Simulation summary

La2Pd2GeSb [P-6m2] | r2SCAN | electronic DOS at the Fermi energy 0.48 per eV per atom
YMgSc4Se8 [R3m] | r2SCAN+rVV10 | electronic DOS at the Fermi energy 0.43 per eV per atom
ScAuZn4 [P6/mmm] | r2SCAN | electronic DOS at the Fermi energy 0.26 per eV per atom
ordered CaGe<sub>0.5</sub>Si<sub>0.5</sub> [Amm2] | r2SCAN | electronic DOS at the Fermi energy 0.35 per eV per atom